In5P2As3 [I-4m2], -0.8% biaxial strain in the (110) plane
functional: SOGGA11
E_strain: 0.711 meV atom⁻¹
average in-plane normal stress (+ tensile, − compressive): -0.485 GPa

Sc2GeSe4 [P-1]
functional: DFT (PBEsol)
heat of formation: -1.25 eV atom⁻¹

Dy2CuGa [P4/mmm], -2.25% uniaxial strain along [001]
functional: HISS
remark: not the ground state
DOS within ~0.2 eV of EF: 0.460 states/eV per atom
spin polarization around the Fermi energy: 5.49 %
highest spin magnetic moment among all atomic sites: 5.074 μB

C10H10Fe [P21/c], at 4 GPa
functional: evGW0@r²SCAN
computed smallest valence-to-conduction band gap at the same k-point: 5.003 eV

TaCo3B2 [P6/mmm]
functional: hybrid DFT (HSE06)
remark: without LO-TO splitting
highest phonon wavenumber at q = 0 (without LO–TO splitting): 743 cm-1

K3Cd2F7 [I4/mmm], on the lattice of K3Zn2F7
functional: GW (G0W0@HSE06)
optical absorption threshold at 10 per micron: 10.01 eV
reflectance at 589 nm: 2.858 %
real part of the complex refractive index at 589 nm: 1.407
imaginary refractive index (589 nm): 0.000
real part of the complex refractive index at 193 nm: 1.459
imaginary refractive index (193 nm): 0.000

NaAlSiSe4 [I-4], on the lattice of NaAlSiS4
functional: DSH
computed smallest valence-to-conduction band gap at the same k-point: 4.642 eV

LaAgBiF [P4/nmm]
functional: WC
DOS within ~0.2 eV of EF: 0.039 states/eV per atom

RhAgIr6 [P4/mmm]
functional: HSE12s
computed VBM–CBM gap: 0.00 eV

Cd6S5Te [R3], +1% uniaxial strain along [1-100]
functional: r²SCANh
computed VBM–CBM gap: 1.91 eV

Mn3Sn [P63/mmc], +2.4% shear strain between [0001] and [1-100]
functional: DFT (r2SCAN)
remark: doubtful
E_strain: 1.811 meV atom⁻¹
σ_shear: 1.462 GPa

MnLi2SiTe4 [I-42m]
functional: DFT (PBEsol)
B0: 31 GPa

Ce2PdPt5Al4 [Cmmm], on the lattice of Ca2PdPt5Al4
functional: hybrid DFT (HSE06)
spin polarization around the Fermi energy: 3.95 %
highest spin magnetic moment among all atomic sites: 0.998 μB

TiNiCu2 [P21/m]
functional: DFT (r2SCAN)
heat of formation: -0.14 eV atom⁻¹

TaPd7 [I4/mmm], +1.5% biaxial strain in the (110) plane
functional: TM
DOS within ~0.2 eV of EF: 0.464 states/eV per atom

CaGd3Se4 [Cmmm]
functional: SevenNet-0 (machine-learned potential)
remark: not the ground state
heat of formation: -1.87 eV atom⁻¹